Simulation summary

hexagonal CdS, substitutional iron on the cadmium site | r2SCAN+rVV10 | Fe–S nearest-neighbour bond length for charge 0: 2.35 angstrom | displacement of Fe from the lattice site in charge state 0: 0.02 angstrom